Computed values

When orthorhombic GeP (Cmc2_1) is calculated with r2SCAN+D3(BJ), the mass density is 3.956 g/cm³, the mean NN distance is 2.334 Å, the cell parameter a is 3.617 Å, the unit cell dimension b is 21.26 Å, the unit-cell edge length c is 13.57 Å and the average distance from the Ge site to its 4 nearest neighbors is 2.369 Å. Experimentally, GeP (tetragonal high-pressure phase (distorted NaCl), quenched, I4mm) has a density of 4.9 g/cm³ (X-ray density).
We ran PBEsol on orthorhombic FeTe (Cmcm) and found that its mass density is 9.108 g/cm³, its mean NN distance is 2.574 Å, its cell parameter a is 3.826 Å, its unit cell dimension b is 6.649 Å, its unit-cell edge length c is 5.259 Å and its average distance from the Fe site to its 8 nearest neighbors is 2.588 Å. In the lab, FeTe (tetragonal, P4/nmm) shows a density of 6.8 g/cm³ (298 K).
We ran r2SCAN+rVV10 on rhombohedral InB4P3N2 (R3m) and found that its mass density is 4.152 g/cm³, its mean NN distance is 1.815 Å, its cell parameter a is 2.899 Å, its unit-cell edge length c is 45.98 Å and its average distance from the N site to the atoms in its nearest-neighbour shell is 1.714 Å.
We ran PBEsol on hexagonal LaRhP (P6_3/mmc) and found that its mass density is 7.561 g/cm³, its mean NN distance is 2.619 Å, its cell parameter a is 4.086 Å, its unit-cell edge length c is 8.286 Å and its average distance from the Rh site to its 3 nearest neighbors is 2.359 Å.
We ran r2SCAN on Ga3In2N4Sb (Cm) and found that its mass density is 6.515 g/cm³, its mean NN distance is 2.063 Å, its cell parameter a is 11.67 Å, its unit cell dimension b is 3.495 Å, its unit-cell edge length c is 8.859 Å and its lattice angle β of the conventional cell is 119.6 degrees.
We ran r2SCAN on monoclinic Cd3SeTe2 (C2/c) and found that its mass density is 6.940 g/cm³, its mean NN distance is 2.882 Å, its cell parameter a is 7.315 Å, its unit cell dimension b is 12.81 Å, its unit-cell edge length c is 7.292 Å and its lattice angle β of the conventional cell is 109.9 degrees.
When trigonal Ga4AlBAs6 (P3m1) is calculated with r2SCAN, the mass density is 4.975 g/cm³, the mean NN distance is 2.355 Å, the cell parameter a is 3.917 Å, the unit-cell edge length c is 19.25 Å and the average distance from the As site to the atoms in its nearest-neighbour shell is 2.400 Å.
When Xe (Fm-3m) is calculated with HSE06+D3, the mass density is 3.034 g/cm³, the mean NN distance is 4.666 Å, the cell parameter a is 6.599 Å and the average distance from the Xe site to its 12 nearest neighbors is 4.666 Å. Measurements on it find a = 6.35 Å (fcc). Measurements on Xe (solid, Fm-3m) find a density of 3.77 g/cm³ (solidified gas).
When trigonal Ge2Al2S5 (P-3m1) is calculated with r2SCAN+rVV10, the mass density is 3.531 g/cm³, the mean NN distance is 2.500 Å, the cell parameter a is 3.601 Å, the unit-cell edge length c is 15.05 Å and the average distance from the Al site to its 3 nearest neighbors is 2.335 Å.
When hexagonal FeCo4Pd (P6/mmm) is calculated with PBEsol, the mass density is 9.629 g/cm³, the mean NN distance is 2.366 Å, the cell parameter a is 3.973 Å, the unit-cell edge length c is 5.022 Å and the average distance from the Pd site to its 14 nearest neighbors is 2.630 Å.
We ran r2SCAN+D3(BJ) on rhombohedral Bi3InSe6 (R-3m) (R-3m site ordering, fraction of unlike pairs = 17%) and found that its mass density is 7.181 g/cm³, its mean NN distance is 2.843 Å, its cell parameter a is 4.096 Å and its unit-cell edge length c is 116.1 Å.
We ran r2SCAN on hexagonal ScAuAl (P-62m) and found that its mass density is 8.100 g/cm³, its mean NN distance is 2.727 Å, its cell parameter a is 7.282 Å, its unit-cell edge length c is 3.602 Å and its average distance from the Al site to its 10 nearest neighbors is 2.932 Å.
When antiperovskite Ca3SnO (Pm-3m) (+0.75% isotropic strain within the (110) plane) is calculated with r2SCAN, the mass density is 3.720 g/cm³, the mean NN distance is 2.618 Å, the min. O–1NN distance is 2.419 Å, the distance from oxygen to the furthest atom in its first coordination sphere is 2.431 Å and the perpendicular strain ε_⊥ along the (110) normal is -0.278 %.
We ran r2SCAN on La2PtLi (Pmc21) and found that its mass density is 7.493 g/cm³, its mean NN distance is 2.871 Å, its cell parameter a is 4.658 Å, its unit cell dimension b is 6.252 Å, its unit-cell edge length c is 7.303 Å and its average distance from the Li site to its 9 nearest neighbors is 3.127 Å.
We ran r2SCAN on cubic HfRu3C (Pm-3m) (+0.8% isotropic strain within the (110) plane) and found that its mass density is 12.13 g/cm³, its mean NN distance is 2.200 Å, its min. Hf–1NN distance is 2.855 Å, its distance from hafnium to the furthest atom in its first coordination sphere is 2.893 Å and its perpendicular strain ε_⊥ along the (110) normal is -0.525 %.
When tetragonal Ni4Rh (I4/m) is calculated with r2SCAN, the mass density is 9.900 g/cm³, the mean NN distance is 2.484 Å, the cell parameter a is 5.645 Å, the unit-cell edge length c is 3.554 Å and the average distance from the Ni site to its 12 nearest neighbors is 2.519 Å.